| compound | space group | functional | result |
|---|---|---|---|
| K5Rb2O2I3 | I4/mmm | r2SCAN+rVV10 | Rb 4p orbital occupancy per atom 6.0; centre of gravity of the occupied Rb 4p states with respect to the top of the valence band -11.78 eV; K 3p orbital occupancy per atom 6.0; centre of gravity of the occupied K 3p states with respect to the top of the valence band -13.98 eV; O 2p orbital occupancy per atom 5.4; centre of gravity of the occupied O 2p states with respect to the top of the valence band -0.41 eV |
| Pd3TiZr2 | Cmmm | r2SCAN | plasma frequency 3.85 eV; vF,rms 3.77 ×10⁵ m/s; ρλ 13.6 ×10⁻¹⁶ Ω m²; lowest plasma frequency ωp 3.02 eV; maximum plasma frequency 4.68 eV; resistivity scaling figure of merit ρλ for the best axis 9.46 ×10⁻¹⁶ Ω m² |
| TiLi3KO4 | P-1 | r2SCAN | mean K Bader volume 17.0 Å3; mean Li Bader volume 3.1 Å3; mean Ti Bader volume 8.2 Å3; mean O Bader volume 17.7 Å3 |
| BiSb3S6 | P2_1/m | r2SCAN+rVV10 | modulus of elasticity in shear 17.0 GPa; elastic modulus 43.9 GPa; lateral contraction ratio ν 0.29; mass density 5.10 g/cc; bulk modulus B 31.8 GPa; Ranganathan–Ostoja-Starzewski anisotropy index 1.8 |
| C8H5MnO3 | P2_1/c | r2SCAN + spin-orbit coupling | VB spin splitting 0.00 meV; valence-band spin-splitting constant 0.00 eV Å; energy separation of the spin-split conduction bands 0.00 meV; conduction-band spin-splitting coefficient α 0.00 eV Å |
| Ca3Fe2Se6O18 | R-3c | r2SCAN+U | ab-plane hole mass 17 m_e; hole effective mass along [001] 11 m_e |
| IrCoYSi2 | I-4m2 | r2SCAN | bare Drude plasma energy 4.21 eV; unscreened plasma energy (minimum over polarisation directions) 3.59 eV; lowest-energy plasmon 17.81 eV; −ε1/ε2 at 633 nm 0.14; percentage of solar radiation absorbed by an opaque slab 45 %; light transmittance τv of a 10 nm layer 36 % |
| RuLiNaCl6 | P-31c | r2SCAN | largest local spin moment inside an integration sphere 1.33 Bohr magnetons |